Computed values

At the r2SCAN+rVV10 level, Cs4AuI7 (C2/m) shows a states at Fermi level with spin-orbit coupling of 0.14 per eV per atom. At the r2SCAN+rVV10 level, tetragonal Ba₂Pt₃AuSb₄ (barium platinum gold antimonide) (P-4m2) shows a states at Fermi level with spin-orbit coupling of 0.48 per eV per atom. At the r2SCAN+rVV10 level, monoclinic Rb₂Mn₂USe₆ (rubidium manganese uranium selenide) (C2/m) shows a states at Fermi level with spin-orbit coupling of 0.32 per eV per atom. According to r²SCAN, Co8Sn (I4/mmm) has a states at Fermi level with spin-orbit coupling of 0.56 per eV per atom. At the r²SCAN level, CaCu6Au6 (Immm) shows a states at Fermi level with spin-orbit coupling of 0.29 per eV per atom. At the r2SCAN+rVV10 level, tetragonal AgSnSeS (P4mm) shows a states at Fermi level with spin-orbit coupling of 0.30 per eV per atom. According to r²SCAN, tetragonal Sc-Rh-Au compound Sc₃RhAu₂ (P4/mmm) has a states at Fermi level with spin-orbit coupling of 0.59 per eV per atom. According to r²SCAN, Ti3Pt4In (Pmma) has a states at Fermi level with spin-orbit coupling of 0.66 per eV per atom. According to r²SCAN, Cs2AgAu (Amm2) has a states at Fermi level with spin-orbit coupling of 0.06 per eV per atom. According to r²SCAN, orthorhombic Ni-Pt-Cu compound Ni₃Pt₂Cu₃ (Pmmm) has a states at Fermi level with spin-orbit coupling of 0.78 per eV per atom and a cohesive energy with spin-orbit coupling of 4.53 eV/atom. According to r²SCAN, tetragonal Mg-Ni-Pt compound MgNi₂Pt₉ (P4/mmm) has a states at Fermi level with spin-orbit coupling of 1.09 per eV per atom and a cohesive energy with spin-orbit coupling of 5.02 eV/atom. According to r²SCAN, hexagonal LaAuAs (lanthanum gold arsenide) (P6₃/mmc) has a states at Fermi level with spin-orbit coupling of 0.09 per eV per atom. According to r²SCAN, tetragonal Pt-Pb compound PtPb₂ (I4/mcm) has a states at Fermi level with spin-orbit coupling of 0.54 per eV per atom. According to r²SCAN, triclinic Sr-Zn-Sn compound Sr₄ZnSn (P-1) has a states at Fermi level with spin-orbit coupling of 0.34 per eV per atom. At the r²SCAN level, monoclinic Pt-Ag-Au compound Pt₂AgAu (C2/m) shows a states at Fermi level with spin-orbit coupling of 0.44 per eV per atom. At the r²SCAN level, monoclinic Pd₈Au₂Ge (palladium gold germanide) (C2/m) shows a states at Fermi level with spin-orbit coupling of 0.63 per eV per atom.